hexagonal LiTcO₄·3H₂O [P6₃mc]; r2SCAN+rVV10; mh (∥ ab): 26 m_0; hole eff. mass (c direction): 2.7 m_0
orthorhombic Pr₃NS₃ [Pnma]; r2SCAN; hole eff. mass (c direction): 1.1 m_0; b-axis hole effective mass: 2.3 m_0; hole effective mass along the a axis: 2.6 m_0
orthorhombic SrMgSi [Pnma]; r2SCAN; hole effective mass along the a axis: 0.35 m_0; b-axis hole effective mass: 0.42 m_0; hole eff. mass (c direction): 0.55 m_0
tetragonal RbTlCdF₄ [I4mm]; r2SCAN; mh (∥ ab): 1.5 m_0
BiGaSeO6 [P-31c]; r2SCAN; mh (∥ ab): 0.75 m_0; hole eff. mass (c direction): 0.48 m_0
orthorhombic SrMnOS [Cmc2₁]; r2SCAN; hole eff. mass (c direction): 4.9 m_0; b-axis hole effective mass: 5.7 m_0; hole effective mass along the a axis: 6.2 m_0
monoclinic BaInTaO₅ [C2/c]; r2SCAN; hole mass 8° off the ab-plane normal: 2.0 m_0; b-axis hole effective mass: 6.2 m_0; hole effective mass at 8 degrees from the crystallographic a direction: 6.2 m_0
rhombohedral Er₇FeI₁₂ [R3̄]; r2SCAN+rVV10; mh (∥ ab): 2.0 m_0; hole eff. mass (c direction): 1.4 m_0
RbHBrCl [Cm]; r2SCAN+rVV10; hole effective mass along a direction 27° from [101]: 1.6 m_0; b-axis hole effective mass: 3.0 m_0; hole effective mass along a direction 18° from [101̄]: 13 m_0
orthorhombic Ba₃Ca(CN₂)N₂ [Pnma]; r2SCAN; hole effective mass along the a axis: 9.3 m_0; b-axis hole effective mass: 11 m_0; hole eff. mass (c direction): 20 m_0
monoclinic Tl₄PaS₄ [C2/m]; r2SCAN+rVV10; b-axis hole effective mass: 10 m_0; hole effective mass along the a axis: 41 m_0
tetragonal BaGdCuFeO₅ [P4mm]; r2SCAN+U; mh (∥ ab): 0.40 m_0
monoclinic Ag₂HgGeSe₃S [Cm]; r2SCAN+rVV10; b-axis hole effective mass: 0.26 m_0; hole mass 3° off the ab-plane normal: 0.77 m_0; hole effective mass at 3 degrees from the crystallographic a direction: 2.6 m_0
trigonal PbCdMnF₆ [P3̄1c]; r2SCAN+U; mh (∥ ab): 2.7 m_0; hole eff. mass (c direction): 2.6 m_0
orthorhombic RbKZnH₄ [Cmcm]; r2SCAN; hole eff. mass (c direction): 0.58 m_0; hole effective mass along the a axis: 1.4 m_0; b-axis hole effective mass: 3.5 m_0
tetragonal CsK₂AgO₂ [I4/mmm]; r2SCAN+rVV10; mh (∥ ab): 2.9 m_0; hole eff. mass (c direction): 5.9 m_0
monoclinic CsAgTc₂O₈ [C2/m]; r2SCAN; b-axis hole effective mass: 2.4 m_0; hole effective mass along a direction 19° from [101]: 45 m_0
CaFeGaO4 [Cmcm]; r2SCAN+U; hole effective mass along the a axis: 1.2 m_0; b-axis hole effective mass: 9.9 m_0
Ac2UO6 [Immm]; r2SCAN; b-axis hole effective mass: 1.5 m_0; hole effective mass along the a axis: 1.9 m_0; hole eff. mass (c direction): 15 m_0
orthorhombic GaMo₃S₆ [Imm2]; r2SCAN; hole eff. mass (c direction): 7.6 m_0; hole effective mass along the a axis: 9.7 m_0; b-axis hole effective mass: 24 m_0
triclinic C₂₃H₁₄O [P1̄]; r2SCAN+rVV10; hole effective mass along the a axis: 3.9 m_0
monoclinic ZnCm₂TiO₆ [P2₁/c]; r2SCAN; hole mass 7° off the ab-plane normal: 6.4 m_0; b-axis hole effective mass: 14 m_0; hole effective mass at 7 degrees from the crystallographic a direction: 15 m_0
orthorhombic BaSrSnO₄ [Cmcm]; r2SCAN; b-axis hole effective mass: 1.4 m_0; hole eff. mass (c direction): 2.7 m_0; hole effective mass along the a axis: 3.4 m_0
orthorhombic Rb₄TlI₅ [Immm]; r2SCAN+rVV10; b-axis hole effective mass: 0.43 m_0; hole effective mass along the a axis: 7.8 m_0